Computed values

Crystal	Symmetry	System	Method	Remark	Mean outward shift of the defect site's first shell of neighbours [Å]	Largest shift of a host atom [Å]
anti-Th3P4-type Yb4As3	-	neutral Va_As, 28-atom cell	DFT (r2SCAN)	-	0.205	0.256
Hf3VAl2C2	P3m1	neutral Va_V, 32-atom cell	DFT (PBEsol)	-	0.117	0.125
Pd7Au2	P-31m	neutral Pd_Au, 27-atom cell	DFT (r2SCAN)	-	-0.013	0.021
Ca2MnRh3	R-3m	neutral Rh_Mn, 36-atom cell	DFT (PBEsol)	-	0.052	0.063
Nb5C2	P-1	neutral Nb vacancy (site 2 of 3), 28-atom cell	DFT (r2SCAN)	-	-0.046	0.127
Hf3Zr2VN6	P4mm	neutral Va_V, 48-atom cell	DFT (r2SCAN)	not the ground state	0.129	0.150
Ta3Mo	P-1	neutral Ta_Mo, 32-atom cell	DFT (r2SCAN)	-	0.038	0.047
Cd3Zn5S5Se3	P1	neutral S_Se (next to 3 Cd and 1 Zn), 32-atom cell	hybrid DFT (HSE06)	-	-0.077	0.102
La3IrNi2Sn3	P31m	neutral Va_Sn, 27-atom cell	DFT (r2SCAN)	-	0.247	0.350
Hf3Pd4Ge2Si2	C2/m	neutral Va_Pd, 33-atom cell	DFT (r2SCAN)	-	-0.088	0.216
In3AlN4	Pm	neutral In vacancy (site 6 of 6), 32-atom cell	hybrid DFT (HSE06)	-	0.150	0.197
MgHfZr6	P4/mmm	neutral Mg_Zr (next to 4 Hf and 8 Zr), 32-atom cell	DFT (r2SCAN)	-	-0.003	0.023
Ta2NbFe9	R-3m	neutral Va_Ta, 36-atom cell	DFT (r2SCAN)	-	-0.014	0.123
Zn4SeTe3	P3m1	neutral Te_Se, 32-atom cell	DFT (r2SCAN)	-	0.118	0.158
FeSeS	P213	neutral Se-on-S antisite, 24-atom cell	DFT (r2SCAN)	-	0.051	0.059
CaGa4	P-1	neutral Ga vacancy (site 2 of 2), 25-atom cell	DFT (r2SCAN)	-	-0.281	0.370
CdZnIn4O8	R3m	neutral Va_In (4-fold site), 28-atom cell	DFT (r2SCAN)	-	0.197	0.234
Hf5AlSn2	C2/c	neutral Va_Sn, 32-atom cell	DFT (r2SCAN)	-	-0.134	0.440
Cd5B3O9Cl	Cm	neutral O vacancy (site 2 of 5), 36-atom cell	hybrid DFT (HSE06)	-	-0.126	0.907
Ta3Au	P4/mmm	neutral Va_Au, 32-atom cell	DFT (r2SCAN)	-	-0.058	0.091
TiTaCr4	F-43m	neutral Va_Cr, 24-atom cell	DFT (r2SCAN)	-	-0.101	0.101
CuZnRhO4	Imma	neutral Cu vacancy, 28-atom cell	DFT (r2SCAN)	-	0.156	0.166
InAl2As2Sb	I-4m2	neutral Sb-on-In antisite, 54-atom cell	DFT (r2SCAN)	-	0.138	0.139
Ti2Ru3Ir3Al4	Imm2	neutral Va_Ru (site 2 of 3), 24-atom cell	DFT (r2SCAN)	-	-0.014	0.058
ZnGa2S2Te2	P1	neutral Va_S (site 2 of 2), 35-atom cell	DFT (r2SCAN)	-	-0.069	0.672
CaLa2CBi	P4/mmm	neutral Va_Bi, 30-atom cell	DFT (r2SCAN)	-	0.008	0.484
Ir3CoSi2	Pmc21	neutral Ir vacancy (next to 8 Ir and 5 Si), 24-atom cell	DFT (r2SCAN)	-	-0.037	0.207
BaSrPdAg	F-43m	neutral Ag vacancy, 32-atom cell	DFT (r2SCAN)	-	-0.019	0.101
MgMn2P2O8F2	P1	neutral Va_F (next to 1 Mg and 1 Mn), 30-atom cell	hybrid DFT (HSE06)	-	0.311	0.912
Sc2Rh5P2	P4/mmm	neutral Sc_P, 36-atom cell	DFT (r2SCAN)	-	0.144	0.837
RuRh2Pt	I-4m2	neutral Rh_Ru, 32-atom cell	DFT (r2SCAN)	-	0.013	0.016
In7Sn2	P-31m	neutral Va_In (next to 6 In and 6 Sn), 27-atom cell	DFT (PBEsol)	-	-0.051	0.055